Calculated properties

formula  symmetry  system  method  volume [Å³ per atom]
HfZr2TiN4  Pmm2  -1.5% uniaxial strain along [100]  GGA-PBE  11.4
HgSe2  Pa-3  -  PET-OMAD-S (machine-learned potential)  25.0
W$_4$N$_3$  I4/mmm  at 8 GPa  GGA-PBE  11.0
AgAuBr$_2$  P3m1  -  PBE+D3(BJ)  26.4